PBE0-D3(BJ)//ωB97X-D3(BJ) gives the gas-phase ligand-exchange reaction SiH₂I₂ + SnCl₄ → SiHClI₂ + SnHCl₃ (remark: not checked against measurements) an activation enthalpy at 298 K (from separated reactants, singlet path) of 104.6 kJ/mol.
DD-PBE0 on HSE06 geometries gives Ga(Hf)–F(O) in ordered Hf₀.₅Zr₀.₅O₂ [Pc] (polar orthorhombic phase, Hf and Zr in alternate (001) planes, charge -1, spin 1/2, on the O site with 2 Hf and 1 Zr at a mean 2.11 Å, about C1 symmetry, nucleus: Ga with 3 O at 1.97 to 2.00 Å, part of the defect and with the most spin) (remark: this charge is never the stable one; the isotropic part lacks core polarization) an isotropic ⁶⁹Ga hyperfine coupling a of 7447 MHz and an axial ⁶⁹Ga hyperfine coupling b (A∥ = a + 2b) of 43.8 MHz.
ωB97M-V/SMD//B3LYP-D4 gives the reaction of H₃PO₄ with Si(OH)₃–OSiH₃ (model compound for SiO₂) that cleaves the Si–O linkage in aqueous solution (extra explicit waters: 4, etchant: 1 M, mechanism: associative) (remark: this method missed its lab check; the change with temperature is unreliable) a Gibbs energy barrier at 80 °C (largest rise from the reactants or any minimum reached first) of 84.7 kJ/mol, a log10 of the Eyring rate per bond in s⁻¹ (80 °C, 1 mol/L of etchant) of 0.3, a Gibbs energy barrier at 160 °C (largest rise from the reactants or any minimum reached first) of 103.1 kJ/mol and a log10 of the Eyring rate per bond in s⁻¹ (160 °C, 1 mol/L of etchant) of 0.5.
r²SCAN+rVV10 gives the reaction HF(g) → HF(surface, split or whole) on 4H-SiC(000-1), with one H on each top C atom, after adsorbing 4.1 HF per nm² (0.98 nm² cell) (remark: this method missed its lab check on metals; a rebuilt layer, which a real surface needn't reach; on the hexagonally stacked one of this polytype's two terraces) a mean reaction energy (from zero up to this coverage) of -1.24 eV and a mean reaction energy (from 3.1 per nm² up to this coverage) of -0.93 eV.
rev-vdW-DF2 gives the band of the rock of CH2 bonded to C and three Mo (one mode per cell) at the reacting site after the step Et* → CH2=CH2* + H* (earlier: Et is adsorbed alone) on pristine Mo(110) (1.1 nm² supercell) (remark: not checked against measurements; the product may have lower forms) an infrared intensity (per cell, field normal to the surface) of 0.1 km/mol.
DD-PBE0 on HSE06 geometries predicts that the point defect In(Sn) in cassiterite (SnO₂) (charge 0, spin 1/2, about Cs symmetry, nucleus: Sn with 6 O at 2.06 to 2.08 Å, 3.69 Å from the atom with the most spin) has a net spin on the atom (in its Voronoi cell) of 0.000 electrons.
r²SCAN + T-matrix and Boltzmann transport gives the point defect Na(Ga) in ZnInGaO₄ [R3m] (modeled as ordered, q = -2 defects at 1E20/cm³, no phonon scattering by electrons or holes) (remark: this method missed its lab check on dopants that give free carriers; the real, disordered material conducts heat much less well) a mean phonon-defect scattering rate from the mass change alone (1.5 THz) of 0.22 ns⁻¹ and a mean phonon-defect scattering rate from the mass change alone (4 THz) of 2.8 ns⁻¹.
r2SCAN gives cation-codoped polar orthorhombic HfO₂ containing Sc (6.25% of cation sites) and Mo (3.12% of cation sites) (mechanically free, single Hf₂₉Sc₂MoO₆₄ SQS, monodomain, long axis as 1, polarization as 3, sign of P taken from the fluorite reference) (remark: not checked against measurements) an elastic constant C11 of 348 GPa, an elastic constant C22 of 399 GPa, an elastic constant C33 of 396 GPa, an elastic constant C23 of 126 GPa, an elastic constant C13 of 96 GPa and an elastic constant C12 of 128 GPa.
RPBE+D4 predicts that Cu diffusion along the coincidence interface of Ru(0001) with two sheets of graphene (13:16 interface supercell, layers twisted by 13.9°, graphene lattice strained -1% and -1%) (remark: the same calculation in r2SCAN missed its lab check; an idealized interface; its electronic state is unsure; its dispersion energy is unsure) has a migration barrier of the pair of substitutional Cu and a vacancy on Ru sites (along [2-1-10]) of 1.71 eV and a migration barrier of the pair of substitutional Cu and a vacancy on Ru sites (along [01-10]) of 1.71 eV.
PBEsol ΔSCF on r²SCAN+rVV10 geometries predicts that a surface O atom (bonded to H and 2 Ti; level with the adsorbate-free surface's top heavy atom) beside the adsorbed product of the step H2 → H* + H* (H2 dissociates at a bond to H) on bare rutile TiO2(110) (coverage 0.87 per nm²) (remark: the product may have lower forms) has a core-level O 1s binding energy (from the vacuum level of the adsorbate-free surface, calibrated to one measured line) of 537.16 eV and a core-level O 1s binding-energy shift (relative to the substrate's own line) of 1.04 eV.
RPBE on r²SCAN geometries predicts that manganese diffusing interstitially in Ti₃SiC₂ [P6₃/mmc] has a magnetic moment of Mn (at the transition state) of 2.67 μB.
r²SCAN+rVV10 gives an isolated slab with 5 metal-atom layers built from bulk P21/c HfO₂ in the (111) orientation (replacement of 3 O by 2 N at an areal density of 1 per 49 Å² on each face) (remark: not checked against measurements) a mean bond length of O bound to 4 cations (at the surface) of 2.21 Å and a mean Bader charge of O bound to 4 cations (at the surface) of -1.36 e.
PW6B95-D3(BJ)//ωB97X-D3(BJ) gives the formation of RhH(CH₂CHCH₂)(GeH₃)(CO) from Rh(CH₂CHCH₂)(CO) and GeH₄ by gas-phase oxidative addition (remark: the same calculation in ωB97M-V missed its lab check on transition metals' reaction enthalpies; the bond is only partly broken in the product) a reaction enthalpy at 298 K of -115.6 kJ/mol.
transition-state theory with Eckart tunneling on PW6B95-D3(BJ)//ωB97X-D3(BJ) predicts that the gas-phase protolysis Pt(CH3)2CpF + HF → Pt(CH3)CpF2 + CH4 (remark: the same calculation in ωB97M-V missed its lab check on rates; part of the path wasn't followed, so the barrier may be higher) has a log10 of the rate constant in cm³ molecule⁻¹ s⁻¹ (100 °C, high-pressure limit) of -34.9, a log10 of the rate constant in cm³ molecule⁻¹ s⁻¹ (200 °C, high-pressure limit) of -30.3, a log10 of the rate constant in cm³ molecule⁻¹ s⁻¹ (300 °C, high-pressure limit) of -27.2 and a log10 of the rate constant in cm³ molecule⁻¹ s⁻¹ (400 °C, high-pressure limit) of -25.0.
r2SCAN gives Si dopant at the fcc-Al Σ19[11̄0](331) STGB (one solute per 0.87 nm² of boundary area) (remark: only its sign was checked against measurements) a Rice-Wang change in the work of separation per solute atom (negative if embrittling) (solute at its most stable site on either fracture surface) of -0.19 eV and a change in the work of separation per area (solute at its most stable site on either fracture surface) of -0.04 J/m².
HSE06 on r²SCAN geometries predicts that an In atom (bonded to 6 O; 3.74 Å from the defect) at an O vacancy with one H 2.6 Å away (charge -1; as H on metal; the missing O was bonded to 3 In and 1 Zn; the metals nearest to the vacant site are In at 1.8 Å, Zn at 2.3 Å, In at 2.3 Å, In at 2.6 Å and Zn at 2.8 Å) in amorphous mixed oxide of indium, gallium and zinc in the atomic proportions 2:1:3 (remark: such values missed their lab check, which had only other elements; a learned potential made the glass; it may ionize in a larger cell; metals trap two of the electrons, and in HSE06 such forms are almost never as stable as charge +1) has a quadrupole coupling C_Q of ¹¹⁵In of -217 MHz.
ωB97M-V//r²SCAN+rVV10 predicts that the reaction Y* + F* + CH4(g) → Y(CH3)* + HF(g) at the added Y atom (originally bonded to 6 F) on (010) surface of YF₃ with one extra YF₃ unit (surface unit cell of 1.66 nm²) (remark: not checked against measurements) has a reaction energy of the ligand's uptake of 2.72 eV.
harmonic transition-state theory on r²SCAN+rVV10//rev-vdW-DF2 gives the SiH₂I₂* → SiHI₂* + H* step on Si-terminated t-MoSi₂(112) at a N(CH₃)₂ precoverage of 4.0 nm⁻² (1.24 nm² surface supercell) (remark: the same calculation in rev-vdW-DF2 missed its lab check on clean surfaces' barriers; the surface itself rearranges) a log10 of the backward rate constant in s⁻¹ (300 °C, per site at unit coverages) of 2.8.
r2SCAN gives an In atom (with a share of the trapped electrons; neighbours O at 2.06, 2.13, 2.25 and 2.27 Å; nearest metal Zn at 3.18 Å; 1.96 Å from the defect) at an O vacancy with one H 3.2 Å away (charge -1; as H on metal; the missing O was bonded to 1 In, 1 Ga and 1 Zn; the metals nearest to the vacant site are In at 1.7 Å, In at 2.0 Å, In at 2.3 Å, Zn at 2.3 Å and Zn at 3.7 Å) in amorphous mixed oxide of indium, gallium and zinc in the atomic proportions 5:1:6 (remark: such values missed their lab check, which had only other elements; a learned potential made the glass; the structure isn't a minimum in HSE06; metals trap two of the electrons, and in HSE06 such forms are almost never as stable as charge +1) a quadrupole coupling C_Q of ¹¹⁵In of 245 MHz and a field-gradient asymmetry η of 0.55.
HISS predicts that interstitial O near the SiO₂/4H-SiC interfaces on both polar faces (2.0 Å into the amorphous SiO2 from interface 2, the C face, (000-1), of 4H-SiC against SiO2, bonded to 1 O + 1 Si at charge 0, bonded to 2 Si at charge -2) (remark: one site in one model; its rebonding leaves an atom further out short of a bond; not converged with the cell's size; its depth differs with its charge; the same calculation in HSE06 missed its lab check) has an effective correlation energy U (charge -1) of 1.33 eV.
DD-RSH-CAM predicts that the point defect Pt(As) in α-As₂Se₃ (site 4e (3 × Se, mean bond length 2.42 Å)) has a highest stable charge of 1 e and a lowest stable charge of -3 e.
PBEsol on r²SCAN geometries gives Cr interstitial in hydrogenated amorphous silicon carbonitride (a-SiCN:H, 39 at.% H) (q = +2, midgap Fermi level, mean over the most stable site in each supercell) (remark: not checked against measurements; the glass is a bond-switching model; the glass settled further in some cells) a solution energy (against bulk Cr) of 3.79 eV and a solution energy (against a free Cr atom) of -0.96 eV.
r²SCAN ΔSCF on r²SCAN+rVV10 geometries predicts that a surface Ti atom (bonded to H and 8 Si, and to C of the adsorbate; level with the adsorbate-free surface's top heavy atom; one of 2 alike) beside intact adsorbed Ta(NMe2)5 on bare C54-phase TiSi₂(001) (areal coverage of 0.64 per square nanometer) (remark: its lab check passed, but had no case like this; the thin slab distorts; the surface is metastable, as it has a lower form; its calibration, in a metal, may not carry over; at best metastable, as a reacted form is lower) has a core-level Ti 2p3/2 binding energy (from the Fermi level, calibrated to one measured line) of 453.82 eV.
rev-vdW-DF2//r²SCAN+rVV10 gives the etch step (*Ge)2(*GeI)GeI + F2(g) → (*Ge)2GeIF + *GeIF (F2 breaking the Ge-Ge dimer bond) on Ge(100)-(2×1):I with one I per dimer atom (1.28 nm² supercell) (remark: not checked against measurements) a reaction energy (from the separated reactants to the product) of -5.03 eV and a reaction energy (from the separated reactants to the product, at the best site found) of -5.11 eV.